Computed values

Formula; Case; Method; Remark; Ga 2p core-level binding energy shift relative to the Ga average in the defect-free film [eV]
amorphous indium-gallium oxide (1:5 In:Ga); "Ga atom (with a share of the trapped electrons; neighbours O at 1.94, 1.99 and 2.13 Å; nearest metal Ga at 2.92 Å; 1.89 Å from the defect) at an O vacancy (charge 0; the missing O was bonded to 3 Ga; nearest metals Ga at 1.9 Å, Ga at 2.2 Å, Ga at 2.4 Å, Ga at 2.6 Å and Ga at 3.9 Å)"; LAK ΔSCF on r2SCAN geometries; "not checked against measurements; a learned potential made the glass"; -1.29